Calculated properties

RPBE//rev-vdW-DF2 run on CH3CH2OH adsorbed on a Ru(0001) slab already carrying 1.9 chd per nm², 1.59 nm² cell, chd: 1,3-cyclohexadiene (remark: the same calculation in rev-vdW-DF2 missed its lab check on clean surfaces; the clean surface's cell may differ in width) finished: ΔE_ads relative to the clean surface (positive = weaker adsorption) = 0.27 eV
optB88-vdW//rev-vdW-DF2 run on NH2 adsorbed on the (110) face of molybdenum with an existing adlayer of 2.3 EtCp/nm², 1.75 nm² surface supercell (remark: the same calculation in rev-vdW-DF2 missed its lab check on clean surfaces; the clean surface's cell may differ in width) finished: ΔE_ads relative to the clean surface (positive = weaker adsorption) = 0.28 eV
rev-vdW-DF2 run on atomic H adsorbed on Ir(211) precovered with 2.2 (Cp) per nm², 1.82 nm² cell (remark: this method missed its lab check on clean surfaces; the clean surface's cell may differ in width) finished: ΔE_ads relative to the clean surface (positive = weaker adsorption) = 0.19 eV
r2SCAN+rVV10//rev-vdW-DF2 run on Rh(EtCp)(CO)2 adsorbed on Rh(111) precovered with 7.6 CO per nm², 1.57 nm² surface supercell (remark: the same calculation in rev-vdW-DF2 missed its lab check on clean surfaces; it may split as it lands; the slab's lower magnetic state isn't used) finished: ΔE_ads relative to the clean surface (positive = weaker adsorption) = 0.34 eV